{"compound": "trigonal ordered Al0.5Ga0.5N", "space_group": "P3m1, No. 156", "method": "DFT (PBEsol)", "density [g/cm³]": 4.742, "mean distance to the nearest neighbour [Å]": 1.909, "mean distance from Al to its 4 nearest neighbours [Å]": 1.904, "mean distance from Ga to its 4 nearest neighbours [Å]": 1.940}